Simulation summary

CaZrGeO5 in C2/c was studied in r2SCAN+SOC, where its average volume per atom equals 13.4 Å³/atom.

Within HSE06, K3F2Cl in P-3m1 is found to have a theoretical band gap of 6.18 eV.

MgPbSe2 in Pmn2_1 was studied in PBEsol (remark: doubtful), where its direction-averaged optical dielectric constant equals 9.411 and its orientationally averaged refractive index in the long-wavelength limit equals 3.068.

Within r2SCAN, HfSnGe2O8 in Cmm2 (remark: without LO-TO splitting) is found to have a top zone-centre optical mode of 826 1/cm.

Within PET-OMat-S (machine-learned potential), ScTiW in Imma is found to have an E_form of 0.15 eV per atom.

Hf4ZrN4 in I4/m was studied in WC, where its theoretical band gap equals 0.00 eV.

In2GaAl2As5 in I-4m2 was studied in TASK, where its theoretical minimum direct band gap equals 1.626 eV.

CuCoP in F-43m was studied in HSE06, where its average volume per atom equals 12.1 Å³/atom.

Within r2SCAN, tripotassium phosphide in P6/mmm is found to have a theoretical band gap of 0.00 eV.

Within r2SCAN, LaHgSi in I4_1md is found to have a minimum optical phonon frequency ω_min at the Γ point (imaginary modes negative) of 24.07 1/cm.

Within PBEsol, Zn3HgSe4 in Cm is found to have an average volume per atom of 23.9 Å³/atom.

NbMo5 in Cmmm was studied in PET-OMat-S (machine-learned potential) (remark: without LO-TO splitting), where its top zone-centre optical mode equals 255 1/cm.

Within PBEsol, In3Al2AsSb4 in R3m (-1% biaxial strain in the (10-10) plane) is found to have an a-axis lattice constant of 4.465 angstrom, a c-axis lattice parameter of 53.83 angstrom, a calculated density of 5.195 g cm⁻³, an average distance from each atom to its closest neighbor of 2.661 angstrom, a minimum distance from Al to its nearest neighbors of 2.445 angstrom and a distance from Al to its farthest first-shell neighbor of 2.702 angstrom.

Hf2ZrNb6Mo3 in Cmmm was studied in PBEsol, where its theoretical band gap equals 0.00 eV.

Within HSE06, NiCuAl in Cmcm (+2.4% biaxial strain in the (010) plane) is found to have a N(E) within ~0.2 eV of EF of 0.220 states/eV per atom, an E_strained − E_unstrained of 11.46 meV per atom and a mean biaxial stress (tension positive) of 6.279 GPa.

cobalt cyanamide in P6_3/mmc was studied in HSE12s (remark: doubtful: a missing or small moment may come from starting with too little spin, or none), where its theoretical band gap equals 0.00 eV.

HfYB4 in Pmmm was studied in PBEsol, where its bulk resistivity at room temperature equals 9.6 μΩ cm.

SrAuZn2Ga in Imm2 was studied in r2SCAN+SOC, where its N(E) within ~0.2 eV of EF equals 0.451 states/eV per atom.

Within SevenNet-0 (machine-learned potential), TiWC2 in R3m is found to have an average volume per atom of 10.5 Å³/atom.

Within PBEsol, Li2AlGaI8 in C2 (+1.5% uniaxial strain along [001]) (remark: without LO-TO splitting) is found to have a top zone-centre optical mode of 338 1/cm.

Within PET-MAD-S 1.6 (machine-learned potential), Ga6P3As2Sb in Pmm2 is found to have a minimum optical phonon frequency ω_min at the Γ point (imaginary modes negative) of 51.78 1/cm, a mean κ_lat (T = 300 K) of 23.01 W/(m K) and a mean κ_lat of the monoisotopic crystal at T = 300 K of 23.60 W/(m K).

Within PET-OMat-S (machine-learned potential), TiAuZnAl in Pmmm is found to have a minimum optical phonon frequency ω_min at the Γ point (imaginary modes negative) of 84.49 1/cm.

In4GaAlN6 in P3m1 was studied in optB88-vdW, where its E_form equals -0.44 eV per atom.

Within r2SCAN, Ca2AgAu4Sb3 in P-4m2 is found to have an average volume per atom of 23.8 Å³/atom.